Calculations on ZrTiH2 (Pm) with PBEsol yield a density of states within about 0.4 eV of the Fermi energy of 0.640 states/eV per atom.
With PBEsol, we obtain for intermetallic TiVGa$_5$ (Pmc2$_1$, #26) ((010) in-plane biaxial strain of +2%, no out-of-plane cell relaxation) a density of states within about 0.4 eV of the Fermi energy of 0.505 states/eV per atom.